First-principles data

Calculations on V4Cr3 (Cm) with BLYP yield an electronic density of states near the Fermi level (within about 0.2 eV) of 0.989 states/eV per atom.
With r2SCAN, we obtain for a (010)-oriented Ta5Sn surface (Cmmm) (6.8 Å film) an electronic density of states near the Fermi level (within about 0.2 eV) of 1.437 states/eV per atom.
With r2SCAN+SOC, we obtain for a (100)-oriented HfPd2Cu surface (I4/mmm) (7.9 Å film) an electronic density of states near the Fermi level (within about 0.2 eV) of 0.820 states/eV per atom.
Calculations on a (100)-oriented Y5SiSe5 surface (C2/m) (18.2 Å film) with r2SCAN+SOC yield an electronic density of states near the Fermi level (within about 0.2 eV) of 0.299 states/eV per atom.
Calculations on the (010) surface of In6AsSb5 (Amm2) (8.9 Å film) with EV93 yield an electronic density of states near the Fermi level (within about 0.2 eV) of 0.452 states/eV per atom.
With r2SCAN+SOC, we obtain for a (010)-oriented VRh5 surface (Cmmm) (22.5 Å film) an electronic density of states near the Fermi level (within about 0.2 eV) of 0.849 states/eV per atom.
Calculations on the (010) surface of Zr2Ta3Ge4 (P21/c) (10.4 Å film) with HSE06 yield an electronic density of states near the Fermi level (within about 0.2 eV) of 0.318 states/eV per atom.
Calculations on Mo2C (Pnnm) with r2SCAN+SOC yield an electronic density of states near the Fermi level (within about 0.2 eV) of 0.543 states/eV per atom.